- ordered GaSe0.75S0.25 (space group #186): r²SCAN+rVV10 electron density of states mass 1.2 m_e, effective density of conduction states at 300 K 3.5e+19 per cm³, distance to the next conduction band 0.00 eV, hole mass 0.43 m_e, hole density of states mass 0.89 m_e, effective density of valence states at 300 K 2.1e+19 per cm³
- C11H17Br2InN4OS (space group #2): r²SCAN+rVV10 quadrupole coupling size (O) 10.8 MHz, highest NQR line (O) 2.98 MHz, field gradient Vzz (S) 18.4 ×10²¹ V/m², field gradient's asymmetry (S) 0.39, quadrupole coupling size (S) 30.8 MHz, highest NQR line (S) 15.8 MHz
- K2NdAcO4 (space group #10): r²SCAN volume 19 Å³/atom
- Sr2Co2O5 (space group #123): r²SCAN+U electron density of states mass 0.75 m_e, effective density of conduction states at 300 K 1.6e+19 per cm³, distance to the next conduction band of its spin 0.20 eV, hole mass 4.3 m_e, hole density of states mass 4.1 m_e, effective density of valence states at 300 K 2.1e+20 per cm³